PBE0-D3(BJ)//ωB97X-D3(BJ) gives the formation of the In(NH2)⁺/H⁻ ion pair in electron collisions with free InH(NH2) molecules (remark: not checked against measurements) a thermochemical threshold energy at 0 K of 8.29 eV.